| crystal | symmetry | functional | volume [Å³/atom] |
|---|---|---|---|
| CsMg$_4$PAs$_2$ | #123 | DFT-LDA | 25 |
| MoPt$_5$ | #189 | PET-OMAD-S (machine-learned potential) | 15 |